Calculated properties

[GGA-PBEsol] ordered Hf0.75Ti0.25O2 (space group P-43m, #215): electron effective mass = 2.05 electron masses
[r²SCAN] FeSi-type OsSi (remark: doubtful): electron effective mass = 2.31 electron masses
[optB86b-vdW] zinc-blende SiGe (space group F-43m), -1% uniaxial strain along [111] (remark: doubtful: the k-points may have missed a band edge, or a crossing of bands): electron effective mass = 0.28 electron masses
[GGA-PBEsol] Hf2N4Si (space group I-42d, #122), lattice fixed to that of Ge2SiN4: electron effective mass = 0.35 electron masses
[WC] Ba3O9PbTi2 (space group P4mm, #99), under 15 GPa: electron effective mass = 0.31 electron masses
[GGA-PBE] ordered Hf0.25Zr0.75O2 (space group Amm2, #38), under 5 GPa: electron effective mass = 0.83 electron masses
[GGA-PBEsol] GaInO3 (space group Cm, #8), uniaxial strain ε = -1.5% along [010]: electron effective mass = 0.19 electron masses
[r²SCAN] Ti2SiGeO8 (space group Immm), +1.5% biaxial strain in the (001) plane: electron effective mass = 0.71 electron masses